[HISS] cubic HfNb₂O₇ (Pa-3, cubic), at the lattice parameters of HfV₂O₇: theoretical band gap = 6.34 eV
[PET-OMat-S (machine-learned potential)] hexagonal Sr₃BSbO₃ (P6₃/mmc, hexagonal): lowest optical phonon at the zone centre (negative if imaginary) = 54.03 cm⁻¹, mean lattice thermal conductivity at 300 K = 1.774 W/(m K), lattice thermal conductivity across the c axis at 300 K = 1.793 W/(m K), lattice thermal conductivity along the c axis at 300 K = 1.738 W/(m K), mean lattice thermal conductivity at 300 K with a single isotope of each element = 1.797 W/(m K)
[PBEsol] Ag2LiInBr2Cl4 (P1), on the lattice of Na2LiInBr2Cl4: theoretical smallest direct gap = 1.481 eV
[r²SCAN] rhombohedral Mg₂Mn₅Se₂Te₅ (R3m, rhombohedral) (remark: not the ground state): density = 4.331 g/cm³, mean distance to the nearest neighbour = 2.683 Å, lattice constant a = 4.425 Å, lattice constant c = 75.91 Å, mean distance from the Mn site to its 4 nearest neighbours = 2.718 Å
[rSCAN] tetragonal Li₂InAlSe₄ (I-4, tetragonal): theoretical smallest direct gap = 2.724 eV
[MACE-MPA-0 (machine-learned potential)] cubic ScRu₃C (Pm-3m, cubic): formation energy = -0.28 eV per atom
[mBEEF] cubic Ti₃Ge (Pm-3n, cubic): formation energy = -0.42 eV per atom
[SevenNet-0 (machine-learned potential)] tetragonal YGaO₂Te (P4mm, tetragonal): elastic constant C44 = 11.35 GPa, Poisson's ratio (Hill average) = 0.353, longitudinal speed of sound in a polycrystal = 4.246 km/s, transverse speed of sound in a polycrystal = 2.024 km/s, elastic Debye temperature = 252.0 K
[HSE06] rhombohedral La₂ZnNiO₆ (R-3, rhombohedral): volume = 11.5 Å³ per atom
[SevenNet-0 (machine-learned potential)] L12 HfPt3 (Pm-3m): lowest optical phonon at the zone centre (negative if imaginary) = 50.04 cm⁻¹
[PBEsol] orthorhombic NbPd₂ (Immm, orthorhombic): volume = 15.2 Å³ per atom
[PBEsol] GaAl6As5Bi2 (R3m): elastic constant C44 = 27.53 GPa, Poisson's ratio (Hill average) = 0.284, longitudinal speed of sound in a polycrystal = 4.546 km/s, transverse speed of sound in a polycrystal = 2.499 km/s, elastic Debye temperature = 282.8 K